Calculated properties

crystal & system & theory & remark & stacking energy relative to AbBcA BcAaB [meV per unit cell] \\
\hline
bilayer of α-In2Se3-type In2Te3 (fourfold side up) on α-In2Se3-type In2Te3 (fourfold side down) in AbBcA AbCcA stacking & stacking listed bottom to top, anions in uppercase & rev-vdW-DF2 & not checked against measurements; a layer's own planes slip at some shifts, so it may keep its form only by symmetry; a layer's own planes begin to slip between the stable stackings; sensitive to the choice of valence shells & 167.12 \\